Calculated properties

tetragonal MnFePtCo (#99), +2.4% (100) biaxial strain / PET-OMat-S (machine-learned potential) / atomic volume: 13.5 Å³ per atom
D023 Pd$_{3}$Tl / r2SCAN meta-GGA / atomic volume: 16.5 Å³ per atom